When In3GaSe3S (P3m1) (-3% biaxial strain in the (0001) plane) is calculated with DFT (LDA), the harmonic average of the effective mass of holes over crystal directions is 0.305 mₑ, the strain energy per atom is 14.44 meV atom⁻¹ and the average in-plane stress (tensile positive) is -3.078 GPa.